Simulation summary

formula; space group; functional; volume [Å³ per atom]
Rb2CdHf3O8; R3m; r2SCAN; 17.8
Ca4Ni; Ibam; r2SCAN; 33.7